First-principles data

Within DFT (r2SCAN), neutral v_O in CdZn₄O₅ (Cc) (O-rich limit) is found to have a defect formation enthalpy ΔHf of 3.54 eV.